Computed values

[r2SCAN+rVV10] a-HfAlZrOxNy (Hf:Al:Zr = 72:22:6, O:N = 94:6) (remark: a learned potential made the glass): dens. = 8.219 g/cm^3, Young's modulus of elasticity = 158 GPa, ⟨CN_cation⟩ = 5.95, bond length averaged over all bonds = 2.062 angstrom, energy of formation = -3.49 eV atom⁻¹
[a learned potential] a-Al0.5Si0.35Sc0.15O1.675: dens. = 2.780 g/cm^3, number density of atoms = 78.75 atoms/nm³, ⟨CN_cation⟩ = 4.457
[r2SCAN with HSE06's shift] a-Ge49Si14Te37 (remark: a learned potential made the glass; this method failed a lab check: Tauc gap, between like materials): theoretical optical band gap (Tauc) = 0.469 eV
[r2SCAN] a-Al0.7Nb0.24La0.06O1.74 (remark: a learned potential made the glass): low-frequency dielectric constant = 11.9
[r2SCAN with HSE06's shift] amorphous Ti10Te90 oxide (remark: a learned potential made the glass): theoretical optical band gap (Tauc) = 3.53 eV, refractive index at a wavelength of 633 nm = 2.176
[r2SCAN+rVV10] a-Ge26S7Se32Te35 (remark: a learned potential made the glass): dens. = 4.677 g/cm^3, Young's modulus of elasticity = 18.0 GPa, ⟨CN⟩ = 2.57, bond length averaged over all bonds = 2.497 angstrom, energy of formation = -0.0874 eV atom⁻¹
[r2SCAN] amorphous Si58Mg33Ta9 oxide (remark: a learned potential made the glass): ΔE_f = -2.909 eV atom⁻¹
[r2SCAN with HSE06's shift] a-Si0.53Na0.26Zr0.12Ti0.09O1.61 (remark: a learned potential made the glass): theoretical optical band gap (Tauc) = 4.80 eV, refractive index at a wavelength of 633 nm = 1.635